Simulation summary

When H_N in beta-silicon nitride (2c (on the threefold axis) N site, charge -2, H relaxed off the site, like an interstitial beside a vacancy) is calculated with PBEsol (partly with r2SCAN force constants) + T-matrix (remark: not checked against measurements; the defect's scattering is probably a little low; a charged defect's resonance can depend on the cell's size; this method makes the pure crystal's conductivity far too high; rough, as an atom is too loosely held to be harmonic), the minimum resonant phonon-scattering frequency, sharp or broad, from the phase shifts δ(ω) is 5.2 THz.

When a recoiling P atom in GaP in F-43m (bonded to 4 Ga, 144-atom cell at 0 K, kicked along [0.32 -0.48 1], 26° from pointing at a bonded neighbour, on a line that passes 1.0 Å from the Ga atom 2.1 Å ahead, one trajectory after a recoil of 39.1 eV) is calculated with r2SCAN molecular dynamics (remark: may be off, as a trajectory didn't conserve energy well), the distance of the primary knock-on atom (PKA) from its initial position at 38.16 fs is 3.69 Å, the distance of the primary knock-on atom (PKA) from its initial position at 58.14 fs is 4.91 Å, the distance of the primary knock-on atom (PKA) from its initial position at 88.44 fs is 5.56 Å, the distance of the primary knock-on atom (PKA) from its initial position at 130.88 fs is 5.84 Å, the distance of the primary knock-on atom (PKA) from its initial position at 194.32 fs is 6.25 Å and the distance of the primary knock-on atom (PKA) from its initial position at 289.85 fs is 7.27 Å.